Ba3SrN4Br2 (P1) by DFT (r2SCAN) -> lowest optical phonon at the zone centre (negative if imaginary) 61.20 cm⁻¹